MEAM (force field) run on MnFe5Co6 [Cmmm, orthorhombic] (remark: without LO-TO splitting) finished: highest optical phonon frequency at Γ = 391 cm-1
MACE-MPA-0 (machine-learned potential) run on Ni2AgS4 [P2/m, monoclinic] (remark: without LO-TO splitting) finished: highest optical phonon frequency at Γ = 370 cm-1
PET-OMAD-S+D3(BJ) (machine-learned potential) run on KCdCl2Br [P4/mmm, tetragonal] (remark: without LO-TO splitting) finished: highest optical phonon frequency at Γ = 276 cm-1
SevenNet-0 (machine-learned potential) run on Ni4Sn3Sb [Cm, monoclinic] (remark: without LO-TO splitting) finished: highest optical phonon frequency at Γ = 209 cm-1
MACE-MPA-0 (machine-learned potential) run on Co2Pd3Ni [C2/m, monoclinic] (remark: without LO-TO splitting) finished: highest optical phonon frequency at Γ = 210 cm-1
DFT (r2SCAN) run on UV2 [Fd-3m], +1.5% uniaxial strain along [001] (remark: without LO-TO splitting) finished: highest optical phonon frequency at Γ = 327 cm-1
MEAM (force field) run on NiCo3 [P4/mmm, tetragonal] (remark: without LO-TO splitting) finished: highest optical phonon frequency at Γ = 315 cm-1
EAM (force field) run on Pt4Cu3 [I4/mmm, tetragonal] (remark: without LO-TO splitting) finished: highest optical phonon frequency at Γ = 246 cm-1
DFT (PBEsol) run on ordered Na0.75Li0.25O [Amm2, orthorhombic] (remark: without LO-TO splitting) finished: highest optical phonon frequency at Γ = 861 cm-1
PET-OMat-S (machine-learned potential) run on BaSrZn4O6 [C2/m, monoclinic] (remark: without LO-TO splitting) finished: highest optical phonon frequency at Γ = 496 cm-1
SevenNet-l3i5 (machine-learned potential) run on Li2CaMgCl6 [R3] (remark: without LO-TO splitting) finished: highest optical phonon frequency at Γ = 293 cm-1
PET-OMat-S (machine-learned potential) run on ZnMnGe [P4/nmm, tetragonal], fixed MgMnGe cell (remark: without LO-TO splitting) finished: highest optical phonon frequency at Γ = 232 cm-1
rigid-ion Morse (force field) run on SrMg3Ge8O20 [Pm, monoclinic] (remark: without LO-TO splitting) finished: highest optical phonon frequency at Γ = 940 cm-1
PET-MAD-S 1.6+D3(BJ) (machine-learned potential) run on C28H12F4N4O2S2 [P-1, triclinic], P = 3 GPa (remark: without LO-TO splitting) finished: highest optical phonon frequency at Γ = 3227 cm-1
EAM (force field) run on FePtNi3 [Imm2] (remark: without LO-TO splitting) finished: highest optical phonon frequency at Γ = 295 cm-1
DFT (PBEsol) run on Sr2AgSn [P21/m, monoclinic] (remark: without LO-TO splitting) finished: highest optical phonon frequency at Γ = 139 cm-1